PBEsol predicts that a neutral Pd-on-Pt antisite (4-fold site) in PtPdSi in Amm2 (36-atom cell) has a density of states N(E) averaged over approximately E_F ± 0.4 eV of 0.205 states/eV per atom.
WC predicts that CrPtTe2 in P-3m1 has a density of states N(E) averaged over approximately E_F ± 0.2 eV of 0.640 states/eV per atom, an average Fermi velocity of 4.911 10⁵ m/s, a near-E_F spin polarization of 3.64 % and a maximum site-projected spin moment of 3.415 μ_B.